DFT results

formula	symmetry	system	functional	remark	result
Ag substituting for Ti at the (113) twin boundary in C54 TiSi2	-	substituting on the most compressed Ti site, one solute atom per 0.72 nm², with a the shortest axis and c the longest	r²SCAN	not checked against measurements	segregation energy from a substitutional site in bulk TiSi2 (negative if bound) -0.15 eV
amorphous SiO2 with 4.1 F per nm²	-	ligand transfer F* + Al(C2H5)3 → C2H5* + AlF(C2H5)2, which hands C2H5 to a top Si atom (originally bonded to 3 O and 1 F), 1.45 nm² cell	r2SCAN+rVV10	this method missed its lab check on barriers; a higher saddle may lie on the way; one patch of a glass that a learned potential made; the surface is metastable, as it has a lower form	activation barrier (from the adsorbed state) 0.88 eV; transition-state energy (relative to the separated reactants) 0.15 eV; reverse barrier (from the adsorbed products) 1.34 eV
clean Si-Co-Si trilayer-terminated CoSi₂(111)	-	C atom (in CH3; bonded to 3 H, and to Si of the surface) of reacted AlMeCl2 (split into AlCl2 (on Co) and CH3 (on Si)), coverage 0.91 × 10¹⁴ cm⁻²	r2SCAN ΔSCF on r2SCAN+rVV10 geometries	not checked against measurements; other products may be lower	core-level C 1s binding-energy shift (relative to C bonded to 3 H and Al in gaseous AlMeCl2, after adding the adsorbate-free surface's work function) -2.11 eV; initial-state part of the C 1s shift (relative to C bonded to 3 H and Al in gaseous AlMeCl2, after adding the adsorbate-free surface's work function) 0.46 eV; final-state (screening) part of the C 1s shift (relative to C bonded to 3 H and Al in gaseous AlMeCl2, after adding the adsorbate-free surface's work function) -2.57 eV
free-standing (201) slab of antipolar orthorhombic (Pbca) ZrO₂ with 8 cation layers	-	indexing cell 10.1 Å × 5.3 Å × 5.1 Å, H₂O uptake of 6 per 75 Å² per side	one-shot HSE06 on r2SCAN+rVV10 orbitals and geometries	not checked against measurements; some molecules are loosely bound and turn easily; sensitive to the arrangement of H	change in ionisation energy from the bare film (from the bulk band edge, mean of both faces) 0.70 eV
reaction RhO(EtCp)* → RhO* + (EtCp)* on Rh(100)	-	-	rev-vdW-DF2	this method puts whole depositions too far uphill; a bond is so stretched that an adsorbate may be little more than its pieces	reaction energy (each species adsorbed separately) -0.25 eV
amorphous phase of In-Ga-Zn-O with 2:1:1 cation stoichiometry	-	Ga atom (bonded to 4 O; 3.53 Å from the defect) at an O vacancy with one H 2.1 Å away (charge -1; as H on metal; the missing O was bonded to 2 Ga and 1 Zn; the metals nearest to the vacant site are Ga at 1.6 Å, Zn at 1.9 Å, Ga at 1.9 Å, Ga at 2.7 Å and Zn at 3.4 Å)	r²SCAN	not checked against measurements; a learned potential made the glass; it may ionize in a larger cell; metals trap two of the electrons, and in HSE06 such forms are almost never as stable as charge +1; without the cell's charged background, about 0.2 eV higher per unit of positive charge; with the core hole its sign may differ	initial-state Ga 1s binding-energy shift (relative to its element's mean in the defect-free film) -0.29 eV; initial-state Ga 1s binding-energy shift (relative to the same atom without the defect) -0.15 eV
Ru-doped Σ5 (001) twist grain boundary in fcc Ir	-	one solute per 0.74 nm² of boundary area	GGA-PBEsol	the same calculation in r2SCAN missed its lab check	segregation energy from a substitutional site in bulk Ir (negative if bound) (most stable site) -0.04 eV
near-interface H interstitial in GeO₂/Ge(001)	-	z = 1.9 Å into a-GeO₂ (z = 0 at interface 2), nearest bonded atoms 1 O at q = +1 and 1 Ge at q = -1	HSE	one site in one model; one charge is only metastable; its rebonding leaves an atom further out short of a bond; this method missed its lab check	transition level above valence band of Ge (+1/-1) 0.82 eV; transition level below conduction band of Ge (+1/-1) -0.16 eV; transition level above valence band of amorphous GeO2 (+1/-1) 4.05 eV; transition level below conduction band of amorphous GeO2 (+1/-1) 1.14 eV
OsAl	Pm-3m	interstitial C next to a vacancy of Os	GGA-PBEsol	not checked against measurements	formation energy relative to that of C's most stable site (extreme Os-rich limit, where a native defect costs no energy) 1.94 eV; formation energy relative to that of C's most stable site (extreme Al-rich limit, where a native defect costs no energy) 0.87 eV; formation energy relative to that of C's most stable site (chemical potentials midway between their two extremes) 1.41 eV
S-adsorbed ZrN(100) (θ = 14.3 S/nm², initially adsorbate-free surface)	-	0.84 nm² surface cell	r2SCAN+rVV10	a rebuilt layer, which a real surface needn't reach; its electronic state is in doubt; the slab may be too thin	work function 4.93 eV; change in work function from the unmodified surface 2.64 eV
short-circuited RuAl(110)/Hf₀.₅Zr₀.₅O₂(001)/RuAl(110) capacitor with a ferroelectric Pca2_1 film	-	8 cation planes thick, ordered alloy, CsCl-type RuAl strained to the film, abrupt single-domain model, polarization referenced to cubic fluorite, 1/2 H added per outermost cation at the top interface, P pointing away from the top interface	RPBE on r2SCAN+rVV10 geometries	not checked against measurements; includes any change in the interface's reconstruction	energy change from the stoichiometric interface (relative to H2 at 0 K, uncorrected) -0.37 eV per H added
4H-carborundum	-	defect pair of a vanadium atom occupying a silicon lattice site and a scandium atom occupying a silicon lattice site, global-minimum configuration found for each charge state	HSE	not checked against measurements	lowest principal value of the elastic dipole (positive if it expands the crystal) (charge -1, Fermi level at the valence band top) 17.3 eV; middle principal value of the elastic dipole (positive if it expands the crystal) (charge -1, Fermi level at the valence band top) 18.6 eV; highest principal value of the elastic dipole (positive if it expands the crystal) (charge -1, Fermi level at the valence band top) 22.9 eV